Hf3Fe6Sn2C in P-3m1 / PET-OMat-S (machine-learned potential) / energy of formation: 0.16 eV per atom
gold sodium silver selenide (Au<sub>2</sub>Na<sub>3</sub>Ag<sub>3</sub>Se<sub>4</sub>) in Cm / PBE (remark: doubtful) / hole mass (harmonic mean over directions): 0.354 m_e